compound, symmetry, functional, remark, Hf-site bond length averaged over the 6 nearest neighbours [angstrom]
HfGeO₄, I4̄m2, DFT (PBE), doubtful, 2.079
HfPtSe₄, C2/m, PBE+D3(BJ), -, 2.659
SnHfS2Se2, P2/m, PBE+D3(BJ), -, 2.635
GeHf₃O₈, C2/m, DFT (PBE), -, 2.090
ordered HfSe₀.₅Te₁.₅, Pm, DFT (r2SCAN), -, 2.835
Ca₂HfPtO₆, C2/m, DFT (PBEsol), -, 2.078
HfSi₃O₈, C2/m, DFT-LDA, -, 2.021
HfSn₂PtSe₈, C2/m, DFT (r2SCAN), -, 2.686
HfPtS₄, P2/m, r²SCAN+D3(BJ), -, 2.530
ordered Hf₀.₅Ti₀.₅I₄, C2, PBE+D3(BJ), -, 2.843
HfSiO₄, P2₁/c, DFT (r2SCAN), -, 2.061
Tl₂ZnHfS₄, C2/m, DFT (PBE), -, 2.571